formula, symmetry, system, method, remark, result
rhombohedral HgInPTe, No. 160, -, PBEsol, -, average DOS within approximately ±0.2 eV of the Fermi level 0.040 states/eV per atom; polycrystalline shear modulus in the Voigt-Reuss-Hill approximation 19.78 GPa; VRH Young's modulus 52.67 GPa; second-order elastic constant C11 80.84 GPa; second-order elastic constant C12 34.97 GPa; second-order elastic constant C13 34.80 GPa
MgTi3Ru4, R-3m, -, WC, -, average DOS within approximately ±0.2 eV of the Fermi level 0.680 states/eV per atom
tetragonal Zn₄Cu₃ intermetallic, No. 139, uniaxial [110] strain of +3%, AM05, -, average DOS within approximately ±0.2 eV of the Fermi level 0.225 states/eV per atom
tetragonal La₂Mn₃ZnSn₄ intermetallic, No. 115, in the unit cell of La₂Mn₃ZnGe₄, PBEsol, -, average DOS within approximately ±0.2 eV of the Fermi level 0.674 states/eV per atom; spin polarization near the Fermi level -30.11 %; maximum local spin moment 2.853 μB
monoclinic Ti₂CN, No. 12, uniaxial [100] strain of +3%, vdW-DF-cx, -, average DOS within approximately ±0.2 eV of the Fermi level 0.339 states/eV per atom
PtNi3Al4, Im-3m, -, r²SCAN, -, average DOS within approximately ±0.2 eV of the Fermi level 0.386 states/eV per atom; polycrystalline shear modulus in the Voigt-Reuss-Hill approximation 67.94 GPa; VRH Young's modulus 181.3 GPa; second-order elastic constant C11 219.0 GPa; second-order elastic constant C12 164.3 GPa; second-order elastic constant C44 122.8 GPa
cubic V₆CrGe (vanadium chromium germanide), No. 200, -, PBEsol, -, average DOS within approximately ±0.2 eV of the Fermi level 0.835 states/eV per atom
orthorhombic Cu₂GeSTe₂, No. 44, -, MS-PBEl, -, average DOS within approximately ±0.2 eV of the Fermi level 0.255 states/eV per atom
GaBr2, P-3m1, -, BEEF-vdW, -, average DOS within approximately ±0.2 eV of the Fermi level 1.148 states/eV per atom; average Fermi velocity 1.976 10⁵ m/s; polycrystalline shear modulus in the Voigt-Reuss-Hill approximation 3.60 GPa; VRH Young's modulus 9.84 GPa; relative energy E_rel (reference: Cm structure) 264.4 meV/atom; Poisson's ratio νH in the Hill approximation 0.368
Ni5PtAl2, I4/mmm, -, HSE06, -, average DOS within approximately ±0.2 eV of the Fermi level 0.176 states/eV per atom; spin polarization near the Fermi level -0.34 %; maximum local spin moment 0.646 μB
trigonal Ge₂Si₅C, No. 156, -, M11-L, -, average DOS within approximately ±0.2 eV of the Fermi level 0.052 states/eV per atom
hexagonal ReVS₂Se₂, No. 187, -, HSE06, -, average DOS within approximately ±0.2 eV of the Fermi level 0.283 states/eV per atom; spin polarization near the Fermi level 99.54 %; maximum local spin moment 1.391 μB
trigonal CoIr₂In₃ intermetallic, No. 164, -, PBEsol, -, "average DOS within approximately ±0.2 eV of the Fermi level 0.474 states/eV per atom; spin polarization near the Fermi level 38.13 %; maximum local spin moment 0.783 μB; MAE (positive for easy axis) 0.028 meV/atom; volumetric magnetocrystalline anisotropy Kmc (positive for easy axis, negative for easy plane) 0.283 MJ/m³; orbital magnetic moment μL of the most magnetic species 0.042 μB"
Mn4CuGaC2, P-6m2, -, SCAN, -, average DOS within approximately ±0.2 eV of the Fermi level 0.314 states/eV per atom; spin polarization near the Fermi level -46.47 %; maximum local spin moment 2.881 μB
tetragonal Pt₂NiAl₃ intermetallic, No. 115, at 12 gigapascals, r²SCAN, -, average DOS within approximately ±0.2 eV of the Fermi level 0.446 states/eV per atom
tetragonal ZnAl₂GeO₆, No. 123, -, PBEsol, -, average DOS within approximately ±0.2 eV of the Fermi level 0.200 states/eV per atom
orthorhombic ZrSn₅Ga₂O₂ (zirconium tin gallium oxide), No. 38, -, r2SCAN+D3(BJ)-ATM, doubtful, average DOS within approximately ±0.2 eV of the Fermi level 0.311 states/eV per atom
MgTl2P2, P63/mmc, -, HSE06, -, average DOS within approximately ±0.2 eV of the Fermi level 0.098 states/eV per atom
orthorhombic Ba₃Ga₂Ge₂ (barium gallium germanide), No. 71, -, PBEsol, -, average DOS within approximately ±0.2 eV of the Fermi level 0.456 states/eV per atom; polycrystalline shear modulus in the Voigt-Reuss-Hill approximation 22.59 GPa; VRH Young's modulus 56.14 GPa; Poisson's ratio νH in the Hill approximation 0.243; longitudinal sound speed in the polycrystalline material 3.472 km/s; transverse sound velocity vt of the polycrystalline aggregate 2.023 km/s
Ni5GaP, P4/mmm, -1% biaxial strain in the (100) plane, v2-sregTM, -, average DOS within approximately ±0.2 eV of the Fermi level 0.177 states/eV per atom
Pd4Co3Sn2, C2/m, -, PBEsol+SOC, -, average DOS within approximately ±0.2 eV of the Fermi level 1.068 states/eV per atom; maximum local spin moment 1.589 μB; magnitude of the largest atomic orbital magnetic moment 0.156 μB
trigonal ZrTiSe₂Te₂, No. 164, -, rev-vdW-DF2, -, average DOS within approximately ±0.2 eV of the Fermi level 0.342 states/eV per atom
tetragonal WCo₃Si₅ (tungsten cobalt silicide), No. 119, "(001) biaxial strain, ε = -0.8%", MS-B86bl, -, average DOS within approximately ±0.2 eV of the Fermi level 0.265 states/eV per atom
tetragonal WCu₃ intermetallic, No. 123, -, r²SCAN, -, average DOS within approximately ±0.2 eV of the Fermi level 0.522 states/eV per atom; average Fermi velocity 5.174 10⁵ m/s